Simulation summary

With r2SCAN with semicore states, we obtain for an O atom (bonded to 2 In and 2 Zn at 1.98 to 2.47 Å) in amorphous In-Ga-Zn oxide (In:Ga:Zn = 5:1:6) (defect-free, quenched sample 1) (remark: such values missed their lab check; a learned potential made the glass; the sign means little, as η is near 1) a ¹⁷O quadrupole coupling constant (C_Q) of -2.34 MHz.
With CCSD(T)//PBE0-D3(BJ), we obtain for the gas-phase reaction Ca(OH)2 → Ca(OH) + OH (remark: not checked against measurements) an enthalpy of bond dissociation at 298 K of 456.0 kJ mol⁻¹.